r2SCAN predicts that Ti$_{2}$Pd$_{4}$Cu$_{3}$ [C2/m] has an interband contribution to ε$_{2}$ at 3 eV of 23 and an interband contribution to ε$_{2}$ at 5 eV of 6.4.
r2SCAN+U gives NaAlVF$_{6}$ [P$\bar{3}$1c] an energy above hull (E$_{hull}$) of 16 meV atom⁻¹ and a density ρ of 3.24 g/cc.
r2SCAN+rVV10 gives K$_{2}$PbPuS$_{4}$ [P2/m] an average K Bader charge of 0.81 e, an average Pb Bader charge of 1.06 e, an average Pu Bader charge of 1.96 e and an average S Bader charge of -1.16 e.
r2SCAN + spin-orbit coupling predicts that elpasolite Cs$_{2}$NaYBr$_{6}$ [Fm$\bar{3}$m] has a SOC-induced valence-band spin splitting of 0.00 meV, a spin-splitting parameter α of the valence band of 0.00 eV Å, a spin-orbit split-off energy of the conduction band of 0.058 eV, a magnitude of the conduction-band spin splitting of 0.00 meV and a conduction-band spin-splitting coefficient α of 0.00 eV Å.